DFT results

With r2SCAN meta-GGA, we obtain for the (11-21) surface of alpha-Zr (P63/mmc) a surface energy of 1.84 J/m². Measurements on Zr (α (hcp), P63/mmc) find a mean surface energy of 1.9 J/m².
Calculations on NaLi4H5 (sodium lithium hydride) (R-3m) with r2SCAN meta-GGA yield a bulk modulus of 33 GPa.
Calculations on the (0001) surface of RhCu3H (rhodium copper hydride) (P3m1) with RPBE yield an adsorption energy of O by RPBE of 0.67 eV, an adsorption energy of CH by RPBE of 1.91 eV and an adsorption energy of O less that of CH by RPBE of -1.24 eV.
Calculations on BaAg2GeS4 (I-42m) with an optimally tuned hybrid with spin-orbit coupling yield a calculated band gap of 2.09 eV. Experimentally, BaAg2GeS4 (I-42m) has a band gap of 2.12 eV (tetragonal).
Calculations on Cs3W2Si2N8 (Pmm2) with r2SCAN meta-GGA yield a volume of 19.2 Å³ per atom.
With r²SCAN+rVV10, we obtain for the (201) surface of CuGaTeSe (I212121) a surface energy of 0.55 J/m².
Calculations on Ac3SbAsN (P2_1/c) with r²SCAN+rVV10 yield a density of 7.76 g/cm³, an energy above competing phases of 70 meV/atom and a cohesive energy of 5.21 eV/atom.
Calculations on TlPbY15Ni15O56 (C2/m) with r²SCAN+U yield a formation energy of -2.13 eV per atom.